First-principles data

compound & space group & functional & remark & energy of mixing from Mg2Cd3S2Te3 and Mg2Zn3S2Te3 in the Imm2 structure [meV/atom] \\
\hline
monoclinic CdZn2Mg2S2Te3 & No. 8 & HSE06 & doubtful: it includes the strain energy of another functional's geometry & -0.668 \\